DFT results

At the PBEsol level, a neutral nitrogen vacancy (site 4 of 8) in ZnMg$_3$Si$_4$N$_8$ (#1) (32-site supercell) shows a total spin magnetic moment of the cell of 1 Bohr magnetons and a highest spin magnetic moment among all atomic sites of 0.064 Bohr magnetons.
According to PBEsol, a neutral K vacancy in KNbO3 (Amm2) (30-atom cell) (remark: doubtful) has a total spin magnetic moment of the cell of 0.324 Bohr magnetons and a highest spin magnetic moment among all atomic sites of 0.029 Bohr magnetons.
At the PBEsol level, a neutral manganese vacancy in MnMgO$_2$ (#12) (32-site supercell) shows a total spin magnetic moment of the cell of 7 Bohr magnetons and a highest spin magnetic moment among all atomic sites of 4.364 Bohr magnetons.
At the LDA level, a neutral aluminum vacancy (site 1 of 3) in Al$_5$InN$_6$ (#146) (24-site supercell) shows a total spin magnetic moment of the cell of 3 Bohr magnetons and a highest spin magnetic moment among all atomic sites of 0.765 Bohr magnetons.